First-principles data

Cd5HgSe4Te2 [P3m1] was studied in Stillinger-Weber (force field), where its elastic constant C44 equals 22.23 GPa, its Poisson's ratio (Hill average) equals 0.288, its longitudinal speed of sound in a polycrystal equals 3.600 km/s, its transverse speed of sound in a polycrystal equals 1.965 km/s and its elastic Debye temperature equals 210.6 K.
ordered RbCl0.25Br0.75 [Pm-3m, #221] (+1.2% axial strain in the [110] direction) was studied in HSE06 hybrid DFT (remark: without LO-TO splitting), where its highest zone-center phonon frequency equals 92 cm-1.